Calculated properties

MgO<sub>12</sub>Pu<sub>3</sub>Rb<sub>2</sub> in R-3m / r2SCAN / electron density of states mass: 12 m_e / effective density of conduction states at 300 K: 1.1e+21 per cm³ / distance to the next conduction band of its spin: 0.01 eV / hole mass: 17 m_e / hole density of states mass: 9.5 m_e / effective density of valence states at 300 K: 7.3e+20 per cm³
Ag<sub>2</sub>CaO<sub>12</sub>P<sub>4</sub> in P4/nbm / r²SCAN shifted to the HSE06 gap / refractive index at 589 nm (across c): 1.68 / refractive index at 589 nm (along c): 1.70
N<sub>2</sub>Sn<sub>2</sub>Sr<sub>3</sub> in P2<sub>1</sub>/m / r²SCAN+rVV10 / mean Bader charge (Sr): 1.41 e / mean Bader charge (Sn): -0.33 e / mean Bader charge (N): -1.79 e
Br<sub>8</sub>NpPb<sub>2</sub>Tl in P2/m / r²SCAN+U / net moment: 0.3 μB/atom
CuSc2B4O10 in P21/c / r2SCAN / elastic constant (C44): 139 GPa / elastic constant (C55): 116 GPa / elastic constant (C66): 94.9 GPa / elastic constant (C15): 14.1 GPa / elastic constant (C25): 3.6 GPa / elastic constant (C35): 8.6 GPa
Cs<sub>3</sub>NaSn<sub>2</sub>Zn<sub>2</sub> in Pm / r²SCAN shifted to the HSE06 gap / refractive index at 589 nm (at 32° from c): 3.15 / refractive index at 589 nm (at 17° from a): 2.75 / refractive index at 589 nm (along b): 3.55
NaBa3NbS6 in R-3c / r²SCAN+rVV10 / electrons per atom (filled shells, Ba 5p): 6.0 / band centre from the valence band top (filled shells, Ba 5p): -11.83 eV / electrons per atom (filled shells, Nb 4d): 3.7 / electrons per atom (filled shells, S 3p): 5.1 / band centre from the valence band top (filled shells, S 3p): -1.66 eV
InPb<sub>2</sub>S<sub>5</sub>Sc in Cmc2<sub>1</sub> / r2SCAN / volume: 24 Å³/atom
Al<sub>2</sub>C<sub>2</sub>NbTi<sub>3</sub> in P3m1 / r2SCAN / field gradient Vzz (Nb): 3.33 ×10²¹ V/m² / field gradient's asymmetry (Nb): 0.00 / quadrupole coupling size (Nb): 25.8 MHz / highest NQR line (Nb): 4.30 MHz
Li3FeCuH6 in R-3m / r2SCAN / nearest neighbours (Fe–H): 1.60 Å / nearest neighbours (Cu–H): 1.94 Å / nearest neighbours (Li–H): 2.05 Å
NiRuV<sub>6</sub> in Pm-3 / r2SCAN / states at the Fermi level per eV per atom of its element (V 3d): 0.70 / states at the Fermi level per eV per atom of its element (Ni 3d): 0.71 / states at the Fermi level per eV per atom of its element (Ru 4d): 0.16
Hf<sub>2</sub>IrMo in P4/mmm / r2SCAN / interband ε2 (3 eV): 21 / interband ε2 (5 eV): 11
CrMoNi<sub>14</sub> in P4/mmm / r2SCAN / mean Bader basin volume (Mo): 12.6 Å³ / mean Bader basin volume (Cr): 9.6 Å³ / mean Bader basin volume (Ni): 10.9 Å³
CrNiRhPt in Pmmm / r2SCAN / electrons per atom (filled shells, Cr 3d): 4.9 / band centre from the Fermi level (filled shells, Cr 3d): -2.36 eV / electrons per atom (filled shells, Ni 3d): 8.7 / band centre from the Fermi level (filled shells, Ni 3d): -2.15 eV / electrons per atom (filled shells, Rh 4d): 8.3 / band centre from the Fermi level (filled shells, Rh 4d): -2.90 eV
MnNiTe<sub>2</sub> in P2<sub>1</sub>/c / r²SCAN+rVV10 / resistivity times mean free path along worst axis: 66.7 ×10⁻¹⁶ Ω m² / spin polarisation of current: 59 %
LaAl12 in I4/mmm / r2SCAN / electrons per atom (filled shells, La 5d): 2.4 / band centre from the Fermi level (filled shells, La 5d): -2.68 eV / electrons per atom (filled shells, La 4f): 0.2 / band centre from the Fermi level (filled shells, La 4f): -1.18 eV / electrons per atom (filled shells, Al 3p): 2.0 / band centre from the Fermi level (filled shells, Al 3p): -4.19 eV